{"compound": "NaAg3Th2O6(100) surface", "space_group": "C2/m, #12", "method": "r2SCAN meta-GGA", "E_vac − E_VBM [eV]": 4.89}
{"compound": "Cs2Ru8Ir4Al7Ge3Si2", "space_group": "I4/mmm, #139", "method": "r²SCAN+rVV10", "bulk modulus K [GPa]": 72}
{"compound": "LaCu2O4", "space_group": "C2/c, #15", "method": "r²SCAN+U+rVV10", "remark": "the magnetic order is undecided", "magnetic moment per atom [μB per atom]": 0.14}
{"compound": "CuMg11Ni12O24", "space_group": "C2/m, #12", "method": "r²SCAN+U", "maximum atomic magnetic moment μ_max [μB]": 1.65, "saturation magnetisation μ_0M_s [T]": 0.00, "E(lowest non-FM order) − E(FM) [meV per magnetic atom]": -115}
{"compound": "Zn(N3)2", "space_group": "C2", "method": "HSE06 hybrid DFT", "magnetic moment per atom [μB per atom]": 0.00}
{"compound": "Pd3B2", "space_group": "Pbcn, #60", "system": "no spin", "method": "r2SCAN meta-GGA", "volume [A^3/atom]": 11.9}
{"compound": "TiW2MnFe5Al3", "space_group": "I-4m2, #119", "method": "HSE06 hybrid DFT", "calculated smallest direct gap [eV]": 1.12, "calculated fundamental gap including spin–orbit effects [eV]": 0.78}
{"compound": "K2BeSiS4", "space_group": "C2, #5", "method": "r2SCAN meta-GGA", "formation energy per atom [eV/atom]": -1.27}
{"compound": "Bi9AuNb4W4O36", "space_group": "Pm, #6", "method": "r2SCAN meta-GGA", "bulk modulus K [GPa]": 70}
{"compound": "PtCu2", "space_group": "P2/m", "method": "r2SCAN meta-GGA", "volume [A^3/atom]": 12.9}
{"compound": "Tb2Te2S", "space_group": "R-3m, #166", "method": "HSE06+D3", "remark": "4f levels left out", "calculated smallest direct gap [eV]": 1.32, "calculated fundamental gap including spin–orbit effects [eV]": 0.48}
{"compound": "RbPt2Ge2(001) surface", "space_group": "Fmmm, #69", "method": "r2SCAN meta-GGA", "surface energy γ [J/m²]": 0.30}
{"compound": "Rb2UO2Cl4·2H2O", "space_group": "P-1", "system": "(010) surface", "method": "HSE06, as a correction to r²SCAN+rVV10", "HSE06 ionization potential [eV]": 8.09}
{"compound": "Mg2Ti3Pd17Au6", "space_group": "P4/mmm, #123", "method": "r2SCAN meta-GGA", "volume [A^3/atom]": 15.5}
{"compound": "SiTe2", "space_group": "Ibam", "method": "r2SCAN meta-GGA", "r2SCAN high-frequency relative permittivity": 7.57}
{"compound": "SrSiBH", "space_group": "P3m1, #156", "system": "elements: metals", "method": "r2SCAN meta-GGA", "minimum site-exchange energy of two unlike atoms [eV]": 0.96}